Computed values

HSE06 run on NbVO5 (space group Pnma), Ta dopant on a vanadium site (Ta_V), 1 of 4 replaced finished: theoretical largest energy gap near the Fermi level = 3.383 eV, theoretical gap between the highest occupied and lowest unoccupied levels = 3.383 eV